Calculated properties

Within PBEsol, randomly placed Pt vacancies in PtAl2 (space group Fm-3m) (5.8 per 100 lattice sites, or 17% of the Pt sites) is found to have a density of 7.17 g/cm³ and a volume change from the perfect crystal with as many sites (uncertain by 0.5 points or more) of -2.7 %. Random substitution of tantalum by silver in Ta (space group Im-3m) (12.0 per 100 lattice sites) was studied in PBEsol, where its density equals 16.4 g/cm³ and its volume change from the perfect crystal with as many sites (uncertain by 0.5 points or more) equals -0.7 %. amorphous ZrB2 was studied in r²SCAN (remark: not checked against measurements; a learned potential made the glass), where its density equals 5.58 g/cm³ and its rough bulk modulus equals 190 GPa. Within PBEsol, chemical (antisite) disorder in RuAl (space group Pm-3m) (long-range order parameter 0.00, where 1 is ordered and 0 random, begun with parallel moments) (remark: a cell changed shape, which a film might not allow; it may no longer have this structure; relaxed without spin) is found to have a density of 7.67 g/cm³ and a volume change from the perfect crystal with as many sites (uncertain by 0.5 points or more) of 5.1 %. Within PBEsol, random substitution of molybdenum by zinc in Mo (space group Im-3m) (12.0 per 100 lattice sites) is found to have a density of 10.2 g/cm³ and a volume change from the perfect crystal with as many sites (uncertain by 0.5 points or more) of -1.2 %. tetragonal (P42/nmc) ZrO2 with Sr on 3.12% of the cation sites, compensating vacancies on 1.56% of the O sites and uncompensated vacancies on 3.12% of the O sites (stress-free, one quasi-random Zr31SrO61 cell) was studied in r2SCAN+rVV10, where its density equals 5.997 g/cm³ and its effective polar phonon frequency equals 210 cm-1. Within PBEsol, randomly placed Mo atoms on Ti sites in TiN (space group Fm-3m) (12.0 per 100 lattice sites, or 24% of the Ti sites) is found to have a density of 6.43 g/cm³ and a volume change from the perfect crystal with as many sites (uncertain by 0.5 points or more) of 1.6 %. Within r2SCAN+rVV10, t-ZrO2:Tb (P42/nmc) with 18.8% Tb on the cation sublattice and 4.69% charge-compensating V_O on the O sublattice (stress-free, one quasi-random Zr26Tb6O61 cell) (remark: the tetragonal cell is distorted, and is tetragonal only on average; nearer to cubic than to tetragonal) is found to have a density of 6.523 g/cm³ and an effective polar phonon frequency of 241 cm-1. Within rev-vdW-DF2, solid Re(Et)O3 (molecular crystal, space group P21/c, 4 formula units per primitive cell) is found to have a density of 3.561 g/cm³, a lattice constant along the unique axis of 5.127 Å and a lowest optical phonon wavenumber at Γ of 20 cm-1. Random substitution of tungsten by chromium in W (space group Im-3m) (6.0 per 100 lattice sites) was studied in PBEsol, where its density equals 19.1 g/cm³ and its volume change from the perfect crystal with as many sites (uncertain by 0.5 points or more) equals -1.6 %. Sn-doped m-HfO2 (P21/c), 6.25 cat% Sn (clamped to the polar phase's (001) plane at 0% biaxial strain, in its own lowest orientation, one quasi-random Hf30Sn2O64 cell) was studied in r2SCAN+rVV10, where its density equals 10.088 g/cm³ and its effective polar phonon frequency equals 346 cm-1. lanthanum-doped HfO2, monoclinic P21/c polymorph, 6.25% cation-site substitution, 1.56% of O sites vacant as compensation (clamped to the polar phase's (111) plane at +3% biaxial strain, in its own lowest orientation, one quasi-random Hf30La2O63 cell) was studied in r2SCAN+rVV10, where its density equals 10.054 g/cm³ and its effective polar phonon frequency equals 320 cm-1. m-phase HfO2 (P21/c) containing strontium at 3.12% and niobium at 6.25% of all cations (stress-free, one quasi-random Hf29Nb2SrO64 cell) was studied in r2SCAN+rVV10, where its density equals 9.773 g/cm³ and its effective polar phonon frequency equals 337 cm-1. Within PBEsol, random substitution of titanium by ruthenium in TiSi2 (space group Fddd) (11.9 per 100 lattice sites, or 36% of the Ti sites) is found to have a density of 5.12 g/cm³ and a volume change from the perfect crystal with as many sites (uncertain by 0.5 points or more) of -3.5 %. Within rev-vdW-DF2, solid Cu2(C6H6F9O3P)4(O2CCF3)2 (C6H6F9O3P has SMILES FC(F)(F)COP(OCC(F)(F)F)OCC(F)(F)F) (molecular crystal, space group P21/c, 2 formula units per primitive cell, an ordered model of a disordered crystal) is found to have a density of 2.063 g/cm³, a lattice constant along the unique axis of 11.832 Å and a lowest optical phonon wavenumber at Γ of 17 cm-1. t-HfO2 (space group P42/nmc) co-doped with 12.5% Y and 6.25% Ge on cation sites plus 3.12% compensating V_O per O site (stress-free, one quasi-random Hf26Y4Ge2O62 cell) was studied in r2SCAN+rVV10 (remark: the tetragonal cell is distorted, and is tetragonal only on average), where its density equals 9.576 g/cm³ and its effective polar phonon frequency equals 238 cm-1.